Formula, Symmetry, Functional, Calculated minimum direct gap minus fundamental gap with the modified Becke–Johnson potential [eV]
BaCrN2, Cmce, mBJ, 0.00
AgGaMo2O8, C2/c, mBJ, 0.12